Crystal	Symmetry	System	Method	Result
MnCoNi₆	P4/mmm, #123	-	MACE-MPA-0 (machine-learned potential)	lowest zone-center optical phonon frequency (negative if imaginary) 143.3 1/cm
BiSbTe₃	-	two-dimensional (2D) nanosheet	PBE0@PBE	EA 4.02 eV
La₅Pb₃	P6₃/mcm, #193	(0001) biaxial strain, ε_∥ = +2.4%, ε_⊥ = 0	PET-MAD-S 1.6 (machine-learned potential)	strain energy E_s 12.62 meV/atom; average in-plane stress (tensile positive) 2.271 GPa
Si15C	Amm2	on the lattice of Ge15C	DFT-PBE	avg. NN distance r_NN 2.353 Å; average distance from the Si site to its first coordination shell 2.449 Å